Task: estimate the RPBE ΔSCF on r2SCAN+rVV10 geometries result for a surface Co atom (bonded to 9 Co, and to Cl and Ta of the adsorbate; 0.1 Å above the adsorbate-free surface's top heavy atom; one of 2 alike) beside intact adsorbed TaCl5 on Co(0001) (clean surface) (adsorbed at a surface density of 1.19 × 10¹⁴ per cm²) (remark: its lab check passed, but had no case like this; about the mean of a spin-split line).
Answer: core-level Co 2p3/2 binding-energy shift (relative to the substrate's own line) -0.13 eV